TASK gives N on Si's site near the interface of pseudomorphic Si0.75Ge0.25 on Si(001) (0.3 Å into the Si0.75Ge0.25 from interface 1, at a site bonded to 1 Ge + 3 Si) (remark: one site in one model; the same calculation in HSE06 missed its lab check) an effective correlation energy U for defect charge q = 0 of 0.66 eV. hybrid DFT (HSE06) gives interstitial H near the interface of Al2O3 on cation-terminated In0.5Ga0.5As(001) (0.1 Å into the amorphous Al2O3 from interface 1, the upper cation-terminated (001) face of In0.5Ga0.5As against Al2O3, bonded to 1 O at charge +1, bonded to 1 O at charge -1) (remark: one site in one model; the H stays a proton, with its electrons on the stack's own atoms; this method missed its lab check) an effective correlation energy U for defect charge q = 0 of -0.37 eV. hybrid DFT (HSE06) gives interstitial oxygen close to the interface of SiO2 with the (11-20) face of 4H-SiC (d = 0.0 Å from interface 1 into a-SiO2, bonding: 3 Si (q = +2), 2 Si (q = -2)) (remark: one site in one model; the defect moves or rebonds away from this site; this method missed its lab check) an effective correlation energy U for defect charge q = -1 of -1.60 eV. DFT (r2SCAN) predicts that interstitial O near the interface of amorphous Al2O3 on amorphous SiO2 (3.4 Å into the amorphous Al2O3 from interface 1, bonded to 1 O + 1 Si at charge +1, bonded to 2 Si at charge -2) (remark: one site in one model; the defect moves or rebonds away from this site; its depth differs with its charge; the same calculation in HSE06 missed its lab check) has an effective correlation energy U for defect charge q = 0 of 1.81 eV. hybrid DFT (HSE06) gives an O vacancy near the interface of HfO2/SiO2 on Si(001) (model 2) (interface 3 (2nd SiO2/HfO2) + 1.1 Å into a-HfO2, site bonded to 2 Hf plus 1 Si) (remark: one site in one model; includes a wider rearrangement of the stack; not converged with the cell's size; a lower structure may be missing; this method missed its lab check) an effective correlation energy U for defect charge q = +1 of -2.04 eV. DFT (r2SCAN) gives interstitial oxygen close to the interface of o-HfO2(100) with amorphous SiO2 (1.2 Å deep in the amorphous SiO2 measured from interface #1, number of bonds: 2 to O for charge +2 e, 1 to Hf and 1 to Si for charge -2 e) (remark: one site in one model; not converged with the cell's size; the same calculation in HSE06 missed its lab check) an effective correlation energy U for defect charge q = -1 of -0.33 eV. hybrid DFT (HSE06) predicts that Zn interstitial near the interface of noncrystalline SiO2 on noncrystalline InGaZnO4 (model 2) (d = 0.7 Å from interface 1 into a-SiO2, bonding: 4 O (q = +2), 4 O (q = 0)) (remark: one site in one model; includes a wider rearrangement of the stack; this method missed its lab check) has an effective correlation energy U for defect charge q = +1 of -1.26 eV. hybrid DFT (HSE06) predicts that oxygen interstitial near the heterointerface of an amorphous HfO2 film on amorphous InGa3Zn2O8 (interface 2, 0.1 Å into a-HfO2, bonds to 1 Hf + 2 O (q = +2) and to 2 Hf + 1 In (q = -2)) (remark: one site in one model; not converged with the cell's size; this method missed its lab check) has an effective correlation energy U for defect charge q = -1 of -0.82 eV. TASK gives a near-interface Ge vacancy in SiO2/Si0.5Ge0.5(001) (Si0.5Ge0.5 pseudomorphic to Si) (6.4 Å from interface 1 on the Si0.5Ge0.5 side, at a site with 2 Ge and 2 Si nearest neighbours) (remark: one site in one model; a nearby site is lower; a lower state of another sort isn't counted; the defect moves or rebonds away from this site; the same calculation in HSE06 missed its lab check) an effective correlation energy U for defect charge q = -3 of 0.26 eV. TASK predicts that V_As near the interface of coherently strained In0.5Al0.5As on In0.5Ga0.5As(001) (9.5 Å from interface 2 on the In0.5Ga0.5As side, at a site with 2 Ga and 2 In nearest neighbours) (remark: one site in one model; the defect moves or rebonds away from this site; not converged with the cell's size; the same calculation in HSE06 missed its lab check) has an effective correlation energy U for defect charge q = -2 of -0.16 eV. TASK predicts that interstitial hydrogen close to the interface of SiO2 with the (001) face of silicon (model 2) (d = 3.9 Å from interface 1 into a-SiO2, bonding: 1 H (q = +1), 1 H (q = -1)) (remark: one site in one model; its rebonding leaves an atom further out short of a bond; the defect moves or rebonds away from this site; the same calculation in HSE06 missed its lab check) has an effective correlation energy U for defect charge q = 0 of 0.76 eV. DD-PBE0 gives O_i in amorphous InGaZnO4 (site whose relaxed q = 0 state is a peroxy group, bonds in Å: first O to Ga 1.88 and Zn 2.07, second O to Zn 2.00 and 2.22) (remark: a learned potential made the glass; not checked against measurements, and a related check on crystals missed; a single hole may be bound too weakly; one site in one model; includes a lasting rearrangement of the glass; a lower form of another sort isn't counted) an effective correlation energy U of -0.66 eV. HISS gives an N vacancy near the interface of SiO2 on Si3N4 (model 2) (z = 4.9 Å into a-Si3N4 (z = 0 at interface 2), bonding neighbors: 3 Si) (remark: one site in one model; not converged with the cell's size; the same calculation in HSE06 missed its lab check) an effective correlation energy U for defect charge q = 0 of -0.77 eV, an effective correlation energy U for defect charge q = -1 of 2.42 eV and an effective correlation energy U for defect charge q = -2 of -1.27 eV. DFT (r2SCAN) predicts that a P vacancy near the interface of pseudomorphic In0.5Ga0.5As on InP(001) (8.2 Å into the InP from interface 1, at a site bonded to 4 In) (remark: one site in one model; the same calculation in HSE06 missed its lab check) has an effective correlation energy U for defect charge q = 0 of -0.14 eV and an effective correlation energy U for defect charge q = -1 of 0.82 eV. TASK gives near-interface O interstitial in HfO2/Ge(001) (0.5 Å into the Ge from interface 1, the upper (001) face of Ge against HfO2, bonded to 2 Ge at charge +2, bonded to 1 Ge + 1 Hf at charge -2) (remark: one site in one model; includes a wider rearrangement of the stack; the defect moves or rebonds away from this site; not converged with the cell's size; its depth differs with its charge; the same calculation in HSE06 missed its lab check) an effective correlation energy U for defect charge q = 0 of 1.28 eV and an effective correlation energy U for defect charge q = -1 of -1.00 eV. HISS predicts that near-interface O interstitial in Al2O3/Ge(001) (0.5 Å into the Ge from interface 2, the lower (001) face of Ge against Al2O3, bonded to 3 Ge at charge 0, bonded to 1 Al + 2 Ge at charge -2) (remark: one site in one model; includes a wider rearrangement of the stack; the defect moves or rebonds away from this site; not converged with the cell's size; its depth differs with its charge; the same calculation in HSE06 missed its lab check) has an effective correlation energy U for defect charge q = -1 of 0.25 eV. TASK gives V_Al near the interface of coherently strained Al0.25Ga0.75N on GaN(0001) (3.5 Å into the Al0.25Ga0.75N from interface 2, the N-face (000-1) of GaN against Al0.25Ga0.75N, site bonded to 4 N) (remark: one site in one model; a broken-symmetry spin state; the same calculation in HSE06 missed its lab check) an effective correlation energy U for defect charge q = 0 of 0.88 eV. DFT (r2SCAN) predicts that an N vacancy near the interface of HfO2 on GaN(0001) (1.5 Å into the GaN from interface 1, the Ga face, (0001), of GaN against HfO2, at a site bonded to 4 Ga) (remark: one site in one model; not converged with the cell's size; the same calculation in HSE06 missed its lab check) has an effective correlation energy U for defect charge q = -1 of 1.08 eV and an effective correlation energy U for defect charge q = -2 of 0.01 eV. hybrid DFT (HSE06) gives N on O's site near the interface of amorphous Al2O3 on amorphous InGaZnO4 (2.6 Å into the amorphous Al2O3 from interface 2, at a site bonded to 2 Al) (remark: one site in one model; not converged with the cell's size; its depth differs with its charge; this method missed its lab check) an effective correlation energy U for defect charge q = +2 of 0.81 eV and an effective correlation energy U for defect charge q = +1 of 0.63 eV. hybrid DFT (HSE06) predicts that P_In defect near the interface between Al2O3 and In-terminated InP(001) (at 0.9 Å into InP off interface 1, the cation-terminated InP (001) upper face bordering Al2O3, with bonds to 2 O and 2 P) (remark: one site in one model; includes a wider rearrangement of the stack; not converged with the cell's size; a charge may be bound only by the small cell; this method missed its lab check) has an effective correlation energy U for defect charge q = 0 of 0.97 eV. TASK predicts that interstitial H near the interface of SiO2 on Si0.75Ge0.25(110) strained to Si (0.3 Å into the Si0.75Ge0.25 from interface 1, bonded to 2 Si at charge +1, bonded to 1 Si at charge -1) (remark: one site in one model; its rebonding leaves an atom further out short of a bond; the same calculation in HSE06 missed its lab check) has an effective correlation energy U for defect charge q = 0 of -0.55 eV. TASK gives Ga-on-As substitution close to the HfO2/GaAs(110) heterointerface (3.1 Å into the GaAs from interface 1, the upper (110) face of GaAs against HfO2, site bonded to 4 Ga) (remark: one site in one model; the same calculation in HSE06 missed its lab check) an effective correlation energy U for defect charge q = 0 of 0.61 eV and an effective correlation energy U for defect charge q = -1 of -0.06 eV. TASK predicts that nitrogen vacancy near the a-Al2O3/a-Si3N4 interface (z = 4.1 Å into a-Si3N4 (z = 0 at interface 2), bonding neighbors: 2 Si) (remark: one site in one model; its rebonding leaves an atom further out short of a bond; the same calculation in HSE06 missed its lab check) has an effective correlation energy U for defect charge q = +1 of 2.49 eV. DFT (r2SCAN) predicts that interstitial O in amorphous In-Ga oxide (In:Ga = 1:1) (at a site where it rests at charge 0 as a peroxide ion, with O bonded to Ga at 1.91 Å, In at 2.38 Å, and O bonded to In at 2.12 Å, In at 2.13 Å) (remark: a learned potential made the glass; not checked against measurements, and a related check on crystals missed; a single hole may be bound too weakly; one site in one model) has an effective correlation energy U of -0.29 eV.